- La2IrGa10 (space group I4/mmm): DFT (r2SCAN) states at the Fermi level 0.29 per eV per atom
- Y6RuIn2 (space group Pmm2): DFT (r2SCAN) states at the Fermi level 1.02 per eV per atom
- SrRu2Ga2C (space group P4/mmm): DFT (r2SCAN) states at the Fermi level 0.23 per eV per atom
- Zr5GaBi3 (space group P63/mcm): DFT (r2SCAN) states at the Fermi level 0.40 per eV per atom
- Cr2CoNi3 (space group P2/c): DFT (r2SCAN) states at the Fermi level 0.98 per eV per atom
- ZrPdCuSi2 (space group I-4m2): DFT (r2SCAN) states at the Fermi level 0.26 per eV per atom
- Ni6CuGa3 (space group P21/m): DFT (r2SCAN) states at the Fermi level 0.52 per eV per atom
- Ba2AuSn (space group P21/m): DFT (r2SCAN) states at the Fermi level 0.60 per eV per atom